r2SCAN predicts that Fe$_3$Rh$_4$Al (Pmmm) has a real part of the dielectric constant at a wavelength of 633 nm of 4.3 and an ε$_2$ at 633 nm of 28.

r2SCAN predicts that Rb$_3$Ge$_2$TaO$_8$ (P-3m1) has a 4p-projected electron count per Rb site in the occupied bands of 6.0, a Rb 4p-band center vs. VBM (occupied states) of -9.40 eV, a 4s-projected electron count per Ge site in the occupied bands of 0.5, a Ge 4s-band center vs. VBM (occupied states) of -7.38 eV, a 4p-projected electron count per Ge site in the occupied bands of 1.0 and a Ge 4p-band center vs. VBM (occupied states) of -4.04 eV.

HSE06 predicts that RbBaZn$_2$F$_8$ (I-4) has a magnitude of the largest Zn magnetic moment within atomic spheres of 0.19 μB and a magnitude of the largest F magnetic moment within atomic spheres of 0.14 μB.

r2SCAN gives VFeCoRu (Pmmm) an average Bader volume per V atom of 9.5 Å3, an average Bader volume per Fe atom of 10.9 Å3, an average Bader volume per Co atom of 12.8 Å3 and an average Bader volume per Ru atom of 17.1 Å3.